First-principles data

PPb, atomically thin sheet by PBEsol+D3(BJ) => ionisation energy 5.30 eV
NaCl-type gallium phosphide by DFT-PBEsol => bulk modulus B 93 GPa; vs measured: GaP (cubic, F-43m): bulk modulus = 89 GPa
GaLi2Mn3O8 [R-3m, No. 166], applied [11-20]–[0001] shear of +2.25% by DFT-r2SCAN => net spin moment 0.57 μB/atom
ordered GeS0.125Se0.875 [Pm, No. 6], ε_biax = -1.5% in the (001) plane by rev-vdW-DF2 => lattice constant a 8.613 Å, unit-cell edge length b 3.808 Å, c lattice constant 11.01 Å, crystallographic density D_x 5.363 g/cm^3, mean nearest-neighbour (NN) spacing 2.565 Å, shortest bond length from Ge to its first coordination sphere 2.447 Å